Calculated properties

crystal	space group	functional	remark	E − E(Pmmm ordering) [meV/atom]
orthorhombic ordered Mg0.25Cd0.75S0.75Se0.25	Fmm2, No. 42	WC	doubtful: it includes the strain energy of another functional's geometry	-2.584